Computed values

crystal  space group  case  theory  remark  direct MPE hole capture cross section at 300 K (initial charge 0) [cm²]
quartz (SiO2)  No. 154  (B_Si + V_O) complex, total magnetic moment 0 μB for q = +1 and 1 μB for q = 0, metastable configuration at q = +1  HISS + one-dimensional multiphonon theory with HSE06 coupling  the carrier changes its orbital on the way; such values missed their lab check badly, and real capture can be far faster  3.5e-22